crystal & space group & system & functional & a-axis phonon thermal conductivity κ$_{ph}$ [W/(m·K)] & lattice thermal conductivity along the b axis [W/(m·K)] & κ$_{ph}$ ∥ c [W/(m·K)] \\
\hline
orthorhombic BeCdS$_2$ & Pmc2$_1$, #26 & T = 600 K & r2SCAN & 6.0 & 4.0 & 4.3 \\
hexagonal V$_2$Cs$_3$Cl$_9$ & P6$_3$/mmc, #194 & T = 300 K & r²SCAN+U+rVV10 & 0.62 & 0.62 & 0.54 \\